Computed values

ordered BBr0.5Cl2.5 (Pm, no. 6)
functional: r2SCAN+rVV10 shifted to the HSE06 gap
absorption threshold for vertical transitions at α = 1 μm⁻¹: 5.76 eV
theoretical absorption edge offset above Eg: 0.39 eV
absorption threshold for vertical transitions at α = 10 μm⁻¹: 6.05 eV
optical absorption coefficient for vertical transitions at a wavelength of 589 nm: 0.00 per μm
theoretical maximum power conversion efficiency of a 0.5 μm thick solar cell from direct absorption: 0.0 %

NiSnO3 (R-3, no. 148)
functional: r2SCAN+U shifted to the HSE06 gap
absorption threshold for vertical transitions at α = 1 μm⁻¹: 4.01 eV
theoretical absorption edge offset above Eg: 0.59 eV
absorption threshold for vertical transitions at α = 10 μm⁻¹: 4.82 eV
optical absorption coefficient for vertical transitions at a wavelength of 589 nm: 0.00 per μm
theoretical maximum power conversion efficiency of a 0.5 μm thick solar cell from direct absorption: 0.2 %

Sr2B5O9(OH) (P2_1/c, no. 14)
functional: r2SCAN shifted to the HSE06 gap
absorption threshold for vertical transitions at α = 1 μm⁻¹: 7.03 eV
theoretical absorption edge offset above Eg: 0.43 eV
absorption threshold for vertical transitions at α = 10 μm⁻¹: 8.38 eV
optical absorption coefficient for vertical transitions at a wavelength of 589 nm: 0.00 per μm
theoretical maximum power conversion efficiency of a 0.5 μm thick solar cell from direct absorption: 0.0 %

K2LiTaO4 (I-4)
functional: r2SCAN shifted to the HSE06 gap
absorption threshold for vertical transitions at α = 1 μm⁻¹: 6.75 eV
theoretical absorption edge offset above Eg: 0.82 eV
absorption threshold for vertical transitions at α = 10 μm⁻¹: 7.16 eV
optical absorption coefficient for vertical transitions at a wavelength of 589 nm: 0.00 per μm
theoretical maximum power conversion efficiency of a 0.5 μm thick solar cell from direct absorption: 0.0 %

C14H14ClNO6 (P-1, no. 2)
functional: r2SCAN+rVV10 shifted to the HSE06 gap
absorption threshold for vertical transitions at α = 1 μm⁻¹: 3.82 eV
theoretical absorption edge offset above Eg: 0.02 eV
absorption threshold for vertical transitions at α = 10 μm⁻¹: 3.83 eV
optical absorption coefficient for vertical transitions at a wavelength of 589 nm: 0.00 per μm
theoretical maximum power conversion efficiency of a 0.5 μm thick solar cell from direct absorption: 0.2 %

CaFe(NO)(CN)5·4H2O (P-1, no. 2)
functional: r2SCAN+rVV10 shifted to the HSE06 gap
absorption threshold for vertical transitions at α = 1 μm⁻¹: 4.15 eV
theoretical absorption edge offset above Eg: 0.02 eV
absorption threshold for vertical transitions at α = 10 μm⁻¹: 4.83 eV
optical absorption coefficient for vertical transitions at a wavelength of 589 nm: 0.00 per μm
theoretical maximum power conversion efficiency of a 0.5 μm thick solar cell from direct absorption: 0.0 %

BaB4O6F2 (P2_1/c, no. 14)
functional: r2SCAN shifted to the HSE06 gap
absorption threshold for vertical transitions at α = 1 μm⁻¹: 8.80 eV
theoretical absorption edge offset above Eg: 0.28 eV
absorption threshold for vertical transitions at α = 10 μm⁻¹: 8.93 eV
optical absorption coefficient for vertical transitions at a wavelength of 589 nm: 0.00 per μm
theoretical maximum power conversion efficiency of a 0.5 μm thick solar cell from direct absorption: 0.0 %

CsVF4 (P2/c, no. 13)
functional: r2SCAN+U shifted to the HSE06 gap
absorption threshold for vertical transitions at α = 1 μm⁻¹: 4.85 eV
theoretical absorption edge offset above Eg: 1.22 eV
absorption threshold for vertical transitions at α = 10 μm⁻¹: 4.88 eV
optical absorption coefficient for vertical transitions at a wavelength of 589 nm: 0.00 per μm
theoretical maximum power conversion efficiency of a 0.5 μm thick solar cell from direct absorption: 0.1 %

Cs2PaOCl5 (I4mm, no. 107)
functional: r2SCAN+rVV10 shifted to the HSE06 gap
absorption threshold for vertical transitions at α = 1 μm⁻¹: 5.48 eV
theoretical absorption edge offset above Eg: 0.23 eV
absorption threshold for vertical transitions at α = 10 μm⁻¹: 5.74 eV
optical absorption coefficient for vertical transitions at a wavelength of 589 nm: 0.00 per μm
theoretical maximum power conversion efficiency of a 0.5 μm thick solar cell from direct absorption: 0.0 %

Li2PbNpO6 (R3, no. 146)
functional: r2SCAN shifted to the HSE06 gap
absorption threshold for vertical transitions at α = 1 μm⁻¹: 3.78 eV
theoretical absorption edge offset above Eg: 1.14 eV
absorption threshold for vertical transitions at α = 10 μm⁻¹: 4.28 eV
optical absorption coefficient for vertical transitions at a wavelength of 589 nm: 0.00 per μm
theoretical maximum power conversion efficiency of a 0.5 μm thick solar cell from direct absorption: 0.4 %

C10H4Br4N2 (Cc, no. 9)
functional: r2SCAN+rVV10 shifted to the HSE06 gap
absorption threshold for vertical transitions at α = 1 μm⁻¹: 4.25 eV
theoretical absorption edge offset above Eg: 0.07 eV
absorption threshold for vertical transitions at α = 10 μm⁻¹: 4.27 eV
optical absorption coefficient for vertical transitions at a wavelength of 589 nm: 0.00 per μm
theoretical maximum power conversion efficiency of a 0.5 μm thick solar cell from direct absorption: 0.0 %

CON6 (Pnma, no. 62)
functional: r2SCAN+rVV10 shifted to the HSE06 gap
absorption threshold for vertical transitions at α = 1 μm⁻¹: 4.99 eV
theoretical absorption edge offset above Eg: 0.05 eV
absorption threshold for vertical transitions at α = 10 μm⁻¹: 5.04 eV
optical absorption coefficient for vertical transitions at a wavelength of 589 nm: 0.00 per μm
theoretical maximum power conversion efficiency of a 0.5 μm thick solar cell from direct absorption: 0.0 %

MgGeF6 (R-3)
functional: r2SCAN shifted to the HSE06 gap
absorption threshold for vertical transitions at α = 1 μm⁻¹: 9.09 eV
theoretical absorption edge offset above Eg: 0.35 eV
absorption threshold for vertical transitions at α = 10 μm⁻¹: 9.39 eV
optical absorption coefficient for vertical transitions at a wavelength of 589 nm: 0.00 per μm
theoretical maximum power conversion efficiency of a 0.5 μm thick solar cell from direct absorption: 0.0 %

Rb2PtH4 (P4_2/mnm, no. 136)
functional: r2SCAN shifted to the HSE06 gap
absorption threshold for vertical transitions at α = 1 μm⁻¹: 4.47 eV
theoretical absorption edge offset above Eg: 0.02 eV
absorption threshold for vertical transitions at α = 10 μm⁻¹: 4.56 eV
optical absorption coefficient for vertical transitions at a wavelength of 589 nm: 0.00 per μm
theoretical maximum power conversion efficiency of a 0.5 μm thick solar cell from direct absorption: 0.0 %

LiY4AgO8 (Cmmm)
functional: r2SCAN shifted to the HSE06 gap
absorption threshold for vertical transitions at α = 1 μm⁻¹: 3.34 eV
theoretical absorption edge offset above Eg: 0.69 eV
absorption threshold for vertical transitions at α = 10 μm⁻¹: 3.76 eV
optical absorption coefficient for vertical transitions at a wavelength of 589 nm: 0.00 per μm
theoretical maximum power conversion efficiency of a 0.5 μm thick solar cell from direct absorption: 2.4 %

Na2LiRuF6 (P21/c)
functional: r2SCAN shifted to the HSE06 gap
absorption threshold for vertical transitions at α = 1 μm⁻¹: 2.79 eV
theoretical absorption edge offset above Eg: 0.06 eV
absorption threshold for vertical transitions at α = 10 μm⁻¹: 6.92 eV
optical absorption coefficient for vertical transitions at a wavelength of 589 nm: 0.00 per μm
theoretical maximum power conversion efficiency of a 0.5 μm thick solar cell from direct absorption: 1.6 %